Relaxed structures from a DFT study of a P vacancy near the interface of Al2O3 on In-terminated InP(001)

They can include metastable forms and reference structures, such as a clean host or a free molecule. Learned potentials proposed many of the starting structures, and made any amorphous part.

A periodic cell (Al116H4In112O196P95, charge -1), relaxed in HSE06:
523
Lattice="11.8136 11.8136 0 -11.8136 11.8136 0 0.3338 0.4991 31.6408" pbc="T T T"
In -5.41 5.705 0.017
In -5.354 17.532 0.005
O -3.935 10.826 0.113
O 7.878 10.828 0.119
In 0.524 11.877 0.118
In -11.299 12.033 0.126
In -2.806 14.887 0.138
In -2.854 3.068 0.171
In -0.301 6.297 0.217
In 2.751 15.112 0.237
In -0.33 18.164 0.183
In 2.729 3.367 0.35
In -5.731 11.858 0.439
In 6.049 11.807 0.451
In -2.909 9.213 0.911
In 8.945 9.249 0.926
In 2.921 8.933 1.037
In -8.875 9.145 1.002
P 4.578 4.774 1.571
P 4.498 16.552 1.571
P -1.604 4.688 1.706
P -4.585 7.524 1.743
P -4.33 13.572 1.686
P 7.381 13.578 1.699
P -1.507 16.479 1.694
P 7.348 7.493 1.771
P 1.55 13.499 1.824
P 1.364 19.276 1.843
P -1.153 10.709 1.881
P 10.651 10.814 1.873
P 1.398 1.936 1.997
P 1.435 7.205 2.014
P 4.514 10.574 2.025
P -7.298 10.719 2.054
In -5.844 15.071 3.097
In -3.063 6.136 3.221
In -2.807 12.099 3.202
In 8.959 12.155 3.204
In 0.023 15.008 3.173
In 5.874 15.069 3.156
In 3.054 17.909 3.209
In 0.061 9.009 3.317
In -2.943 17.92 3.262
In 0.064 20.972 3.331
In -5.877 9.047 3.36
In 5.989 8.984 3.358
In 2.963 12.089 3.383
In -8.883 12.27 3.37
In -0.106 3.549 3.507
In 3.174 5.737 3.558
P -4.472 4.642 4.737
P -1.527 7.568 4.689
P -4.314 10.585 4.673
P 7.501 10.584 4.674
P -7.218 13.623 4.701
P -1.426 13.589 4.741
P 4.509 13.565 4.738
P 1.542 16.449 4.677
P -4.411 16.472 4.736
P -1.435 19.43 4.714
P -1.513 1.802 4.777
P -7.412 7.616 4.772
P 4.471 7.592 4.8
P 1.539 10.512 4.789
P -10.258 10.633 4.787
In 3.137 3.608 5.796
In -0.074 5.716 5.753
In -5.805 12.069 6.148
In 0.061 0.366 6.186
In -5.901 6.138 6.212
In -8.82 9.148 6.249
In -2.909 9.084 6.184
In 8.963 9.149 6.192
In 0.033 12.04 6.172
In 5.955 12.001 6.164
In -2.914 15.03 6.209
In 2.99 14.997 6.203
In 0.081 17.962 6.158
In 6.017 6.189 6.252
In 2.957 9.01 6.271
In 8.791 14.987 6.264
P 1.628 1.97 7.441
P 1.394 7.383 7.466
P -1.495 4.663 7.651
P 4.519 4.706 7.672
P -4.422 7.644 7.665
P 7.495 7.683 7.691
P -1.427 10.549 7.657
P 4.464 10.541 7.67
P -7.311 10.638 7.659
P 10.425 10.643 7.662
P -4.355 13.52 7.683
P 1.517 13.51 7.668
P 7.357 13.477 7.717
P -1.405 16.502 7.662
P 4.443 16.479 7.693
P 1.513 19.452 7.681
In 0.048 8.96 9.015
In -8.827 12.214 9
In 0.064 3.214 9.051
In 2.96 6.148 9.067
In -2.927 6.162 9.117
In -5.879 9.13 9.144
In -2.881 12.031 9.143
In 2.987 12.021 9.138
In -5.843 15.019 9.124
In 0.05 15.001 9.135
In -2.859 17.993 9.142
In 2.984 17.971 9.149
In 0.048 20.957 9.138
In 5.956 9.103 9.156
In 8.914 12.056 9.156
In 5.911 14.998 9.164
P 1.472 10.505 10.547
P -10.277 10.679 10.54
P -1.393 1.736 10.588
P -4.399 4.683 10.606
P 1.5 4.693 10.591
P -7.336 7.621 10.62
P -1.432 7.601 10.611
P 4.464 7.587 10.588
P -4.377 10.574 10.624
P 7.437 10.574 10.634
P -1.412 13.515 10.624
P 4.438 13.518 10.632
P -7.342 13.568 10.596
P -4.355 16.51 10.599
P 1.5 16.505 10.624
P -1.397 19.461 10.639
In -2.879 3.223 12.045
In 2.978 3.231 12.049
In 2.957 9.056 12.019
In 2.956 20.941 11.999
In 0.041 6.138 12.109
In 5.971 6.15 12.091
In -2.907 9.075 12.079
In 8.905 9.089 12.101
In 0.045 11.999 12.089
In -5.846 12.095 12.056
In 5.971 12.079 12.082
In 11.861 12.068 12.1
In -2.879 15.034 12.065
In 2.967 15.018 12.076
In 0.053 17.977 12.133
In 5.967 17.968 12.114
P 4.447 10.541 13.447
P -7.355 10.567 13.449
P -4.362 13.587 13.536
P 7.458 13.589 13.533
P 1.501 1.792 13.562
P -1.425 4.653 13.603
P 4.478 4.66 13.554
P -4.329 7.59 13.615
P 1.508 7.637 13.597
P 7.48 7.588 13.612
P -1.471 10.548 13.586
P 10.356 10.575 13.579
P 1.482 13.565 13.555
P -1.416 16.472 13.606
P 4.468 16.47 13.56
P 1.526 19.493 13.586
In -5.839 9.177 14.932
In 5.971 9.168 14.936
In -8.787 12.075 14.891
In 3.024 12.056 14.892
In 2.993 6.117 15.019
In -2.914 12.103 15.026
In 8.903 12.11 15.029
In -5.877 14.996 15.043
In 5.938 14.995 15.041
In 2.993 17.948 15.012
In 0.021 3.203 15.139
In -2.866 6.083 15.144
In -0.05 9.035 15.088
In 0.021 15.003 15.133
In -2.865 17.899 15.142
In -0.047 20.869 15.084
P 4.596 7.585 16.421
P 1.398 10.744 16.365
P -4.551 10.772 16.445
P 7.262 10.772 16.438
P -7.176 13.293 16.439
P 4.635 13.288 16.432
P 4.599 19.407 16.417
P 1.404 22.571 16.364
P 1.556 4.698 16.577
P -1.428 13.466 16.615
P 10.387 13.473 16.619
P -4.393 16.397 16.615
P 7.416 16.398 16.616
P 1.557 16.512 16.562
P -1.327 7.456 16.714
P -1.321 19.279 16.704
In 2.946 9.107 17.43
In 2.949 20.929 17.427
In -3.021 9.113 17.514
In 8.793 9.115 17.508
In -8.781 14.745 17.648
In 3.035 14.747 17.641
In -5.513 6.433 17.953
In 6.303 6.43 17.951
In -3.003 14.783 18.136
In 8.808 14.787 18.137
In 0.294 0.457 18.152
In 0.296 12.266 18.151
O 1.478 7.942 18.362
In 6.031 12.152 18.446
In 0.474 17.97 18.441
O 1.483 19.757 18.355
In 0.467 6.156 18.451
In -5.783 12.153 18.451
O -4.535 8.103 18.586
O 7.282 8.102 18.58
O 1.485 2.033 18.773
O 1.486 13.848 18.764
O -4.065 13.206 19.141
O 7.746 13.209 19.14
O -7.411 15.115 19.159
O 4.403 15.117 19.156
H -2.244 4.025 19.278
O -9.124 10.115 19.299
O 2.688 10.115 19.3
O -3.195 10.212 19.341
O 8.618 10.214 19.335
H -2.24 15.834 19.275
O 3.333 5.965 19.679
Al 1.309 8.988 19.749
O 3.335 17.782 19.677
Al 1.313 20.799 19.745
O -6.182 10.246 19.809
O 5.632 10.244 19.805
O -7.508 12.477 19.756
O 4.309 12.476 19.754
O 0.654 4.584 19.905
Al -4.684 9.28 19.913
Al 7.13 9.278 19.907
O 0.658 16.397 19.895
Al 4.555 4.803 20.004
O -0.388 9.343 20.018
Al 4.556 16.618 20.003
O -5.787 17.625 19.951
O 6.028 17.626 19.953
O -0.384 21.158 20.013
O -0.317 11.789 20.065
O 11.494 11.792 20.065
Al 1.088 2.91 20.239
Al 1.09 14.723 20.232
Al -1.732 10.637 20.32
Al 10.081 10.637 20.316
Al -7.847 10.827 20.322
Al 3.969 10.826 20.32
O -0.128 6.927 20.618
O -0.124 18.742 20.611
Al -7.467 14.027 20.747
Al 4.348 14.029 20.744
O -0.432 2.453 21.019
Al -3.885 13.218 20.955
Al 7.926 13.222 20.954
O -0.429 14.266 21.012
O 2.237 8.306 21.104
O -5.597 13.978 21.124
O 6.217 13.986 21.125
O 2.237 20.119 21.102
O 2.558 2.913 21.231
Al 3.038 6.778 21.153
O 2.559 14.727 21.226
Al 3.039 18.592 21.154
O -2.319 12.244 21.329
O 9.49 12.244 21.328
Al 0.388 5.479 21.393
O -4.691 8.211 21.377
O 7.123 8.209 21.37
Al 0.39 17.292 21.383
Al -5.657 6.694 21.53
Al 6.157 6.692 21.527
Al -0.875 8.321 21.501
Al -0.871 20.135 21.496
O -2.282 9.518 21.593
O -7.102 15.807 21.59
O 4.708 15.811 21.59
O -2.281 21.325 21.583
O -3.313 14.854 21.696
O 8.499 14.857 21.7
Al -0.471 12.59 21.785
Al 11.34 12.589 21.782
O -8.666 10.631 21.982
O 3.151 10.629 21.983
Al -1.591 3.237 22.146
O 2.054 5.622 22.135
O 4.498 6.878 22.136
O -4.542 11.947 22.142
O 7.269 11.953 22.145
Al -1.589 15.048 22.139
Al -5.156 15.466 22.125
Al 6.66 15.471 22.129
O 2.053 17.434 22.13
O 4.497 18.694 22.138
O -7.573 12.961 22.346
O 4.242 12.964 22.341
O -0.941 4.873 22.407
O -0.937 16.684 22.399
O 1.206 12.698 22.549
O -4.937 17.233 22.544
Al 3.015 4.055 22.596
O -1.984 7.371 22.639
Al 2.127 9.235 22.627
O -10.612 12.701 22.552
Al 3.019 15.87 22.593
O 6.873 17.237 22.55
O -1.981 19.182 22.631
Al 2.127 21.05 22.625
Al -3.378 8.548 22.678
O 0.31 9.026 22.687
Al -3.376 20.36 22.669
O 0.31 20.843 22.686
Al -5.898 12.865 22.816
Al 5.914 12.871 22.817
Al -2.893 11.502 23.006
Al 8.917 11.51 23.007
Al -8.998 12.114 23.002
Al 2.82 12.115 22.995
O -0.996 11.436 23.187
O 10.814 11.439 23.183
O -0.886 2.293 23.469
O -0.881 14.1 23.459
O -5.353 14.466 23.57
O 6.458 14.47 23.574
Al -1.623 6.007 23.662
Al -1.616 17.82 23.653
O 1.566 3.701 23.774
O 2.852 8.079 23.784
O 8.508 9.963 23.841
O 1.571 15.513 23.772
O 2.852 19.898 23.785
O 4.1 4.726 23.876
O -3.305 9.964 23.852
O 4.101 16.543 23.88
Al 0.978 2.018 23.961
Al 3.778 6.539 23.978
O -4.243 7.694 24.027
Al -0.08 10.197 23.977
Al 0.983 13.829 23.957
Al 3.779 18.357 23.988
O -4.244 19.504 24.017
Al -0.079 22.018 23.974
O 1.75 10.304 24.232
O -3.027 12.902 24.16
O 8.783 12.905 24.165
Al -4.641 17.816 24.245
O 1.752 22.127 24.227
Al -4.655 6.01 24.255
O -2.937 16.995 24.45
O -2.946 5.186 24.457
O 2.749 13.009 24.549
O -0.151 6.335 24.614
O -5.706 12.23 24.59
O 6.101 12.234 24.593
O -9.071 13.017 24.553
O -0.146 18.152 24.604
Al -4.529 13.531 24.794
Al 7.28 13.534 24.8
Al 1.132 5.083 24.877
O 5.274 6.831 24.861
Al 1.136 16.898 24.871
O 5.276 18.659 24.864
Al -1.581 13.45 25.12
Al 10.229 13.461 25.129
Al 2.361 8.944 25.249
Al 2.363 20.768 25.248
Al -3.675 8.95 25.295
Al 8.139 8.95 25.282
O 0.201 1.419 25.427
O 2.567 5.935 25.387
O -0.854 9.554 25.419
O 0.206 13.223 25.419
Al 4.978 16.338 25.401
Al -6.832 16.356 25.398
O -5.091 16.562 25.415
O 6.715 16.562 25.42
O 2.565 17.756 25.385
O -0.851 21.378 25.417
O -5.485 9.567 25.602
O 6.327 9.563 25.583
O -2.407 7.58 25.771
O -2.404 19.4 25.754
Al -3.362 4.132 25.916
Al -0.493 7.751 25.89
Al -3.354 15.94 25.909
Al -0.49 19.57 25.879
O -1.657 3.33 26.002
O -1.65 15.131 25.995
Al -6.44 8.164 26.066
Al 5.375 8.159 26.05
Al -5.768 11.245 26.075
Al 6.05 11.237 26.071
Al -8.173 13.205 26.078
Al 3.651 13.182 26.073
O -7.259 14.773 26.146
O 4.561 14.754 26.142
O -4.028 14.301 26.232
O 7.78 14.305 26.239
O 1.207 8.302 26.386
O 3.694 8.732 26.359
O 1.207 20.125 26.383
O 3.691 20.563 26.363
O 0.999 4.275 26.463
O -2.12 12.275 26.507
O 9.687 12.285 26.511
O 1.001 16.086 26.456
O -7.275 11.827 26.758
O 4.535 11.795 26.756
O -3.253 9.718 26.901
O 8.556 9.726 26.884
Al -1.576 10.511 26.896
Al 10.236 10.523 26.891
Al 0.712 0.982 27.015
O 4.46 5.318 27.015
Al 0.717 12.773 27.003
O 4.45 17.122 27.013
Al 2.578 5.081 27.152
O -0.755 6.536 27.228
O 6.53 7.458 27.244
Al 2.575 16.892 27.155
O -0.754 18.354 27.213
Al -2.519 18.464 27.242
Al -0.439 3.598 27.265
Al -2.52 6.645 27.259
O -5.291 7.447 27.258
O 0.217 11.161 27.253
O 2.357 13.22 27.318
O -9.462 13.255 27.33
Al -0.431 15.393 27.256
O 0.212 22.996 27.259
O -4.909 12.09 27.424
O 6.902 12.083 27.421
O -3.209 16.872 27.44
O -3.22 5.057 27.454
Al -3.419 13.108 27.606
Al 8.384 13.11 27.61
Al 2.573 8.077 27.754
Al 2.555 19.905 27.755
Al 4.762 15.435 27.906
Al -7.042 15.462 27.905
O -0.309 2.001 28.062
O 1.898 6.423 28.114
O -0.296 13.795 28.054
O 1.889 18.238 28.114
Al 7.627 8.874 28.247
Al 5.529 6.328 28.268
Al -4.172 8.863 28.269
Al 5.507 18.136 28.273
O 3.034 3.795 28.383
O -1.018 9.417 28.429
O 3.027 15.589 28.372
O -1.029 21.256 28.427
O 4.131 7.536 28.541
Al -6.453 12.19 28.55
O 4.113 19.365 28.537
Al 0.249 6.141 28.588
O -5.737 9.672 28.648
O 6.049 9.687 28.621
Al 5.353 12.136 28.552
O 4.839 13.858 28.632
O -5.69 16.447 28.646
O 6.103 16.432 28.648
Al 0.239 17.941 28.575
O -2.994 7.477 28.682
O -6.959 13.904 28.654
O -3.309 14.502 28.746
O -2.999 19.305 28.656
O -0.158 4.436 28.84
Al 0.398 10.349 28.78
O 8.501 14.504 28.758
O -0.152 16.233 28.829
Al 0.374 22.203 28.798
O 1.987 9.509 28.867
Al -3.964 16.079 28.913
Al 7.83 16.076 28.924
O 1.963 21.356 28.874
Al -8.78 13.75 28.969
Al 3.031 13.701 28.953
O -2.608 12.147 29.062
O 9.195 12.156 29.067
O -8.148 11.961 29.34
O 3.658 11.908 29.369
Al -1.136 13.017 29.441
Al 10.657 13.044 29.447
Al 5.153 8.544 29.57
Al -6.68 8.555 29.575
Al -1.811 8.399 29.696
O 8.447 9.562 29.743
Al -1.832 20.232 29.674
O -0.338 7.117 29.849
O -3.34 9.557 29.759
O -0.377 18.916 29.824
O -5.76 7.077 29.945
O 6.107 7.092 29.928
O -0.01 11.688 29.919
O -0.03 23.54 29.934
Al -8.826 10.534 29.984
Al 3.004 10.464 30.019
Al -3.785 11.217 29.998
Al 8.028 11.224 30.005
O -5.382 12.039 30.03
O 6.422 12.02 30.036
O 1.699 2.157 30.179
Al 0.55 3.518 30.213
O 1.718 13.932 30.153
Al 0.567 15.289 30.186
O -3.748 4.83 30.633
O -3.693 16.654 30.612
O -0.933 2.509 30.743
O 4.15 9.319 30.74
O -7.687 9.385 30.712
O -0.918 14.301 30.722
H 4.266 14.833 30.861
H -7.65 14.795 30.956
O 1.263 4.769 31.219
O 1.285 16.526 31.206
O -1.45 8.446 31.447
O -1.44 20.304 31.417
O 2.095 10.737 31.492
O -9.69 10.929 31.46
